Simulation summary

Within PBEsol, a free-standing 2D crystal of Ga₄TeSeS₂ (remark: doubtful) is found to have an electron affinity of 3.8 eV.